{"compound": "monoclinic LaBrI2(110) slab", "space_group": "P2_1/m, no. 11", "system": "11.6 Å film", "method": "vdW-DF2", "electron affinity χ [eV]": 4.65}
{"compound": "BeCd3Se4", "space_group": "P-43m", "method": "r2SCAN-L", "V/N [Å³/atom]": 25.7}